DFT results

| Formula | Symmetry | Functional | Remark | ΔH$_{mix}$ relative to AgGaTe$_2$ (I-42d) and LiGaTe$_2$ (I-42d) [meV per atom] |
|---|---|---|---|---|
| LiAgGa$_2$Te$_4$ | No. 82 | HSE06 | doubtful: it includes the strain energy of another functional's geometry | -1.768 |